{"compound": "Pt2B(010) surface", "space_group": "No. 58", "system": "Pt termination above B", "method": "r2SCAN", "surface energy per unit area [J m⁻²]": 2.08}
{"compound": "K2Na(NH2)3(112) surface", "space_group": "No. 84", "system": "2 H (out of NH4) termination above half a layer of K, NH2 (out of NH4) and N, from the bulk band edges", "method": "r2SCAN", "EA [eV]": 1.14}
{"compound": "wurtzite CdTe", "space_group": "No. 186", "method": "r2SCAN+rVV10", "minimum cadmium–tellurium bond distance d_min [Å]": 2.82}
{"compound": "Cu2CdGeTeS3", "space_group": "No. 8", "system": "V_S center, at (0.88, 0, 0.73) on Wyckoff site 2a, growth optimized to form this defect", "method": "r2SCAN with HSE06 band edges", "remark": "further charges may be stable", "formation energy in the 0 charge state with the Fermi level at the valence band maximum [eV]": 1.02}
{"compound": "LiNbO3-type MgSnO3", "system": "V_O center", "method": "r2SCAN with HSE06 band edges", "remark": "further charges may be stable", "PL FWHM (300 K, hole capture, initial charge +1) [eV]": 0.62}
{"compound": "monoclinic HfO2", "system": "V_O-Sr_Hf complex", "method": "HSE06", "remark": "the host may rearrange around Sr_Hf–v_O(+2); a lower state of Sr_Hf–v_O(+2) may be missing", "(2+/0) transition level above the valence band [eV]": 0.76, "(2+/0) transition level below the conduction band [eV]": 4.92}
{"compound": "rock-salt SrTe", "space_group": "Fm-3m", "system": "Sb on Te's site", "method": "r2SCAN+rVV10 with HSE06 band edges", "PL band width W(300 K) for electron capture by the 0 state [eV]": 0.32}
{"compound": "Cu2Zn0.125Mg0.875SiS4", "space_group": "Pmn21", "system": "random alloy", "method": "r2SCAN", "volume per atom [Å^3/atom]": 18.5}
{"compound": "ZrVGe", "space_group": "I4/mmm", "system": "(103) surface, ending in Ge over Zr", "method": "r2SCAN", "E_vac − EF [eV]": 4.32}
{"compound": "Ag2HgSiTe2Se2", "space_group": "C2", "system": "(001) surface, ending in half a plane of Hg over Te, from the bulk band edges", "method": "r2SCAN+rVV10", "EA [eV]": 4.55}
{"compound": "TmNi4Cd(111) surface", "space_group": "No. 216", "system": "3 Ni termination above Tm", "method": "r2SCAN", "E_vac − EF [eV]": 4.81}
{"compound": "RhSbSe", "space_group": "No. 198", "system": "V_Sb center, under the most favorable growth conditions for the defect", "method": "r2SCAN with HSE06 band edges", "formation energy in the +3 charge state with the Fermi level at the valence band maximum [eV]": 2.70, "formation energy in the +2 charge state with the Fermi level at the valence band maximum [eV]": 2.12, "formation energy in the +1 charge state with the Fermi level at the valence band maximum [eV]": 2.12, "formation energy in the 0 charge state with the Fermi level at the valence band maximum [eV]": 2.74, "formation energy in the -1 charge state with the Fermi level at the valence band maximum [eV]": 3.60, "formation energy in the -2 charge state with the Fermi level at the valence band maximum [eV]": 4.54}
{"compound": "Ti3SnO7", "space_group": "No. 11", "system": "V_O center, 2e position (0.34, 0.25, 0.45), grown under conditions most conducive to this defect", "method": "r2SCAN with HSE06 band edges", "remark": "further charges may be stable; By its imaginary polar vibration the perfect crystal would distort at 0 K, and these numbers are for the undistorted form", "E_form (EF at midgap) [eV]": 0.27}
{"compound": "Hf3TaC4(0001) surface", "space_group": "No. 166", "system": "half a layer of Hf termination above C, Hf, C and Hf and, on the other side, half a layer of Hf termination above C and Ta", "method": "r2SCAN", "mean surface excess energy per unit area [J m⁻²]": 4.25, "directionally averaged mean tensile surface stress f [N/m]": 0.6}
{"compound": "Ca4MgTe5(10-14) surface", "space_group": "No. 166", "system": "Te (out of CaTe) termination above Ca (out of CaTe), Te (out of CaTe), Ca (out of CaTe) and MgTe, from the bulk band edges", "method": "HSE06", "EA [eV]": 3.46}
{"compound": "4H-SiC", "space_group": "P63mc", "system": "S on C's site next to interstitial H", "method": "HSE06", "net magnetic moment of the defect with charge +1 [Bohr magnetons]": 0}
{"compound": "ordered Sb2Se1.5S1.5(011) surface", "space_group": "No. 26", "system": "S termination above Se, from the bulk band edges", "method": "r2SCAN+rVV10", "EA [eV]": 4.73}
{"compound": "periclase (MgO)", "system": "N_i center", "method": "HSE06", "zero-phonon transition energy for hole capture by the q = -1 defect [eV]": 3.86, "dFC (hole capture, initial charge state -1) [eV]": 1.57, "emission maximum assuming radiative hole capture by a center of charge -1 [eV]": 2.29, "PL FWHM (300 K, hole capture, initial charge -1) [eV]": 0.91}
{"compound": "CaGa4(110) surface", "space_group": "No. 12", "system": "half a layer of Ca termination above Ga", "method": "r2SCAN", "E_vac − EF [eV]": 3.30}
{"compound": "La2RuRh3As4(001) surface", "space_group": "No. 115", "system": "La termination above Rh and, on the other side, As termination above RuRh", "method": "r2SCAN", "mean surface excess energy per unit area [J m⁻²]": 1.42, "directionally averaged mean tensile surface stress f [N/m]": 0.7}
{"compound": "SrMo0.25Fe0.75O3", "space_group": "P4/mmm", "system": "random alloy", "method": "r2SCAN+U", "volume per atom [Å^3/atom]": 12.1}
{"compound": "wurtzite GaSb(10-10) surface", "space_group": "No. 186", "system": "GaSb termination above GaSb, from the bulk band edges", "method": "r2SCAN+rVV10", "E_vac − E_VBM [eV]": 4.54, "experiment": "GaSb (F-43m): ionisation energy = 4.91 eV"}
{"compound": "Lu2Si2O7", "space_group": "C2/m", "system": "Cl on O's site, site 8j at 0.24 0.15 0.22", "method": "r2SCAN with HSE06 band edges", "PL FWHM (300 K, hole capture, initial charge -1) [eV]": 0.78}
{"compound": "Ti2Co2Ir2GaAl", "space_group": "P-4m2", "system": "(101) surface, ending in half a plane of Co over GaAl and, on the other side, ending in half a plane of Co over 2 Ti", "method": "r2SCAN", "mean surface excess energy per unit area [J m⁻²]": 2.45, "directionally averaged mean tensile surface stress f [N/m]": 1.7}
{"compound": "inverse perovskite Sr3GeO", "space_group": "No. 62", "system": "N_Ge center", "method": "r2SCAN+rVV10 with HSE06 band edges", "number of unpaired electrons in the +1 charge state": 0.00, "number of unpaired electrons in the 0 charge state": 1}
{"compound": "LaSiP3", "space_group": "No. 14", "system": "C_P center, 4e position (0.16, 0.06, 0.46), grown under conditions most conducive to this defect", "method": "r2SCAN with HSE06 band edges", "remark": "further charges may be stable", "formation energy in the 0 charge state with the Fermi level at the valence band maximum [eV]": 2.00, "formation energy in the -1 charge state with the Fermi level at the valence band maximum [eV]": 2.65}
{"compound": "BaCa(CO3)2", "space_group": "P321", "system": "F on O's site, site 6g at 0.18 0.65 0.18, in the growth that favours it most", "method": "r2SCAN with HSE06 band edges", "E_form (EF at midgap) [eV]": 2.24}
{"compound": "cotunnite-type EuCl2(100) surface", "system": "Cl termination above Cl and 2 Eu", "method": "r2SCAN+rVV10", "Eu magnetic moment (topmost sites, within atomic spheres) [Bohr magnetons]": 6.88}
{"compound": "orthorhombic perovskite CaRuO3(001) surface", "system": "2 O termination above O", "method": "r2SCAN", "directionally averaged tensile surface stress [N/m]": 0.4}
{"compound": "Mg2Cd3TeS4", "space_group": "No. 119", "system": "N_Te center", "method": "r2SCAN+rVV10 with HSE06 band edges", "remark": "further charges may be stable", "number of unpaired electrons in the 0 charge state": 1, "number of unpaired electrons in the -1 charge state": 0.00}
{"compound": "Ag2InBSe4", "space_group": "I-4", "system": "(110) surface, ending in AgBSe2 over Se, from the bulk band edges", "method": "HSE06", "EA [eV]": 4.58}
{"compound": "Si3N4", "space_group": "No. 176", "system": "oxygen–vacancy pair moving on the nitrogen sublattice, β-phase, charge state +2", "method": "HSE06", "remark": "At the highest saddle the closed shell isn't the lowest electronic state", "E_mig along [0 0 1] [eV]": 5.27, "max. ETS over solute jumps [eV]": 4.95}